Simulation summary

According to vdW-DF3-opt2, the (11-20) surface of SSe$_{2}$TeZn$_{4}$ in R3m (8.0 Å film) has an electron affinity of 4.06 eV.
At the PBEsol level, chlorine substituting for sulfur (2-fold site) in a sheet of S$_{3}$Sn$_{2}$ (1 in 18) shows a substitution energy of -0.66 eV.
At the r2SCAN level, HfZrO in P2/m shows a density of 10.16 g/cm³, a mean distance to the nearest neighbour of 2.275 Å, a mean distance from Zr to its 3 nearest neighbours of 2.287 Å and a mean distance from Hf to its 3 nearest neighbours of 2.277 Å.
At the PBEsol level, the (100) surface of Cu$_{3}$SbTe$_{4}$ in I-42m (12.1 Å film) shows a surface energy of 0.50 J/m2.
According to optB86b-vdW, neutral tin on the cobalt site (10-fold site) in CoHfSn in P-62c (36-atom cell) has a density of states within about 0.4 eV of the Fermi level of 0.446 states/eV per atom.
At the rVV10 level, a sheet of TiGeTe6 in C2/m (1 layer) shows an ionization energy of 4.94 eV.
At the PBEsol level, tungsten substituting for tin in SnTi$_{2}$ in P6$_{3}$/mmc (1 in 12) (remark: doubtful) shows a substitution energy of 1.33 eV.
At the r2SCAN level, neutral boron in an interstitial position in Al$_{12}$RhRu in Amm2 (28-atom cell) shows a largest shift of a host atom of 0.321 Å.